Q: What does rev-vdW-DF2//r2SCAN+rVV10 give for dichlorobis(cyclopentadienyl)hafnium adsorbed on a full inhibitor layer of acetic acid (bound by AcOH + OH* → C2H3O2* + H2O; 3.4 per nm²) on a-SiO₂ (4.1 OH/nm²) (1.45 nm² cell) (remark: not checked against measurements; one patch of a glass that a learned potential made; the slab has a lower form)?
A: The energy change on adsorption of the intact molecule (negative if bound) is -0.84 eV.